We ran MACE-MPA-0 (machine-learned potential) on Zr3HfC2N2 [Pmm2, orthorhombic] (superlattice period 2 + 2) and found that its formation energy is -1.38 eV/atom.
When ZrHfS2TeSe [Pm, monoclinic] (superlattice period 2 + 2) is calculated with PBE+D3(BJ), the formation energy is -1.38 eV/atom.
We ran PBE on Mg3AsP [P-42m, tetragonal] (superlattice period 2 + 2) (remark: doubtful: it includes the strain energy of another functional's geometry) and found that its formation energy is -0.43 eV/atom.
We ran MACE-MPA-0 (machine-learned potential) on Al4SbAsBi2 [P-4m2] (2 + 2 superlattice) and found that its formation energy is -0.08 eV/atom.
We ran MACE-MPA-0 (machine-learned potential) on Ga2CO [R3m] and found that its formation energy is -0.53 eV/atom.
We ran PET-OMat-S (machine-learned potential) on Ga4SbPAs2 [Pm, monoclinic] (superlattice period 1 + 1) and found that its formation energy is -0.27 eV/atom.
We ran PET-OMat-S (machine-learned potential) on Co2NiTiSi2 [P2_1/c, monoclinic] (superlattice period 2 + 2) and found that its formation energy is -0.59 eV/atom.
When AlCuNi [P3m1, trigonal] is calculated with PBEsol, the formation energy is -0.14 eV/atom.
When SnAg4Li2Ge [P4/mmm, tetragonal] (superlattice period 1 + 1) is calculated with PET-OMat-S (machine-learned potential), the formation energy is -0.21 eV/atom.
When InAlPBi [P3m1, trigonal] is calculated with MACE-MPA-0 (machine-learned potential), the formation energy is -0.05 eV/atom.
When NaLaTi2O6 [P4/mmm] is calculated with LDA (remark: doubtful: it includes the strain energy of another functional's geometry), the formation energy is -3.39 eV/atom.
When a 2D sheet of Sb2Te3 is calculated with PBE+D3(BJ), the formation energy is -0.03 eV/atom.